Simulation summary

An isolated sheet of SnZrS2Se2 was studied in DFT (PBEsol) (remark: doubtful), where its work function equals 5.94 eV. An isolated sheet of HgGaSSe (isotropic in-plane strain of +2%) was studied in DFT (PBE) (remark: doubtful), where its work function equals 6.15 eV. Within DFT (PBEsol), a sheet of GeSb2Se4 (remark: doubtful) is found to have a work function of 4.88 eV. An isolated sheet of vanadium disulfide (VS2) (with the lattice vectors of VSe2) was studied in DFT (PBEsol), where its work function equals 5.63 eV. Within r2SCAN meta-GGA, a sheet of ZrSnSe2Te2 (+4.8% uniaxial strain along a shortest lattice vector) is found to have a work function of 5.74 eV. Within DFT (PBEsol), a sheet of VSe2 (+1.6% biaxial strain in its plane) (remark: not the ground state) is found to have a work function of 5.07 eV. Within r2SCAN meta-GGA, an isolated sheet of HfPtSeSTe2 is found to have a work function of 4.67 eV. Within DFT (PBE), an isolated sheet of RuFeCSe is found to have a work function of 4.63 eV. Within DFT (PBE), a sheet of ReSeTe (remark: doubtful) is found to have a work function of 4.13 eV. An isolated sheet of CoCrS2Br2 (isotropic in-plane strain of -1%) was studied in DFT (PBE) (remark: doubtful), where its work function equals 5.65 eV. Within r2SCAN meta-GGA, an isolated sheet of carbon (C) is found to have a work function of 4.27 eV. Within DFT-LDA, an isolated sheet of PtSe is found to have a work function of 5.20 eV. An isolated sheet of MnFeBr4 was studied in DFT-LDA, where its work function equals 5.57 eV. Within PW91, an isolated sheet of CrNbSe4 (isotropic in-plane strain of -1.2%) (remark: doubtful: the cell's symmetry or starting geometry may have kept it from a lower structure) is found to have a work function of 5.22 eV. Within DFT (PBEsol), an isolated sheet of HfWSe2Te2 (remark: doubtful) is found to have a work function of 4.84 eV. Within DFT (PBE), an isolated sheet of tungsten telluride (WTe2) (in-plane uniaxial ε = +3%, ⊥ shortest lattice translation, other dimensions kept constant) is found to have a work function of 4.32 eV. An isolated sheet of TaWSe4 (isotropic in-plane strain of +2.25%) was studied in r2SCAN meta-GGA, where its work function equals 5.49 eV. An isolated sheet of Re2S2SeTe was studied in DFT-LDA (remark: doubtful), where its work function equals 3.93 eV. Within DFT (PBE), a sheet of HfNbSe2Te2 (remark: doubtful) is found to have a work function of 4.84 eV. Within DFT (PBEsol), an isolated sheet of Ta4TiS10 is found to have a work function of 5.99 eV. Within DFT-LDA, a sheet of YCI is found to have a work function of 4.64 eV. Within revPBE, a sheet of CuO is found to have a work function of 4.63 eV. An isolated sheet of VAsBr (isotropic in-plane strain of +2%) was studied in DFT (PBE) (remark: doubtful), where its work function equals 4.05 eV. Within DFT (PBEsol), a sheet of Re2S3Se (remark: doubtful) is found to have a work function of 4.34 eV.